Computed values

1. near-interface germanium interstitial in HfO2/SiO2/strained Si0.75Ge0.25(001) (lattice-matched in plane to Si), 0.9 Å into the Si0.75Ge0.25 from interface 4, the lower (001) face of Si0.75Ge0.25 against SiO2, bonded to 3 O at charge +2, bonded to 2 Si at charge -1: r²SCAN (remark: one site in one model; shallow levels aren't counted) q (E_VBM ≤ EF ≤ E_CBM, Si0.75Ge0.25) 0.00 e
2. a Ge dangling bond (backed by two Si and one Ge) with added OH near the interface of SiO2 on relaxed Si0.75Ge0.25(001), 0.9 Å into the Si0.75Ge0.25 from interface 1: r²SCAN (remark: one site in one model; shallow levels aren't counted; a lower structure may be missing) q (E_VBM ≤ EF ≤ E_CBM, Si0.75Ge0.25) 0.00 e